First-principles data

MACE-MPA-0 (machine-learned potential) predicts that Ag5ClIPS4 [Pm, No. 6] has an energy of mixing from Ag5PS4Cl2 and Ag5PS4I2 in the Amm2 structure of 1.732 meV/atom.